{"compound": "Au8Ag3", "space_group": "C2/m", "method": "EAM (force field)", "incompressibility [GPa]": 154}
{"compound": "Cd8Te3Se4S", "space_group": "P3m1", "method": "PET-OMAD-S+D3(BJ) (machine-learned potential)", "incompressibility [GPa]": 52}
{"compound": "Mn-Au-Zn compound MnAuZn6", "space_group": "P4/mmm", "method": "DFT (PBEsol)", "incompressibility [GPa]": 116}
{"compound": "Rh4As4TeSe3", "space_group": "R3", "method": "PET-OMAD-S (machine-learned potential)", "incompressibility [GPa]": 135}
{"compound": "palladium nickel germanide (PdNi2Ge2)", "space_group": "Pm", "method": "PET-OMat-S (machine-learned potential)", "incompressibility [GPa]": 145}
{"compound": "BaTa2O6", "space_group": "P-31m", "method": "MACE-MPA-0 (machine-learned potential)", "incompressibility [GPa]": 87}
{"compound": "Al2In2BAs5", "space_group": "Cm", "method": "PET-OMat-S+D3(BJ) (machine-learned potential)", "incompressibility [GPa]": 70}
{"compound": "Ta-V-Mo compound Ta4VMo", "space_group": "I4/mmm", "method": "MACE-MPA-0 (machine-learned potential)", "incompressibility [GPa]": 218}
{"compound": "InB3N4", "space_group": "P3m1", "method": "MACE-MPA-0 (machine-learned potential)", "remark": "doubtful: it relaxed to a cell whose proportions differ from the given one's by over 8%", "incompressibility [GPa]": 217}
{"compound": "Pd-Ni compound Pd2Ni3", "space_group": "R-3m", "method": "MACE-MPA-0 (machine-learned potential)", "incompressibility [GPa]": 183}
{"compound": "NiRh3Ag2Cu6", "space_group": "I4mm", "method": "SevenNet-0 (machine-learned potential)", "incompressibility [GPa]": 158}
{"compound": "Ga3In3AsP5", "space_group": "Pm", "method": "DFT (PBEsol)", "incompressibility [GPa]": 66}
{"compound": "gallium aluminum selenide (GaAlSe3)", "space_group": "R3c", "method": "SevenNet-0 (machine-learned potential)", "incompressibility [GPa]": 73}
{"compound": "ZrSe2Br2", "space_group": "P-1", "method": "PET-MAD-S 1.6+D3(BJ) (machine-learned potential)", "incompressibility [GPa]": 22}
{"compound": "Rb3NbSeSTe2", "space_group": "Cm", "method": "HSE06 hybrid DFT", "incompressibility [GPa]": 12}
{"compound": "Ru-Co-Al compound Ru4CoAl5", "space_group": "P4/mmm", "method": "DFT (PBEsol)", "incompressibility [GPa]": 213}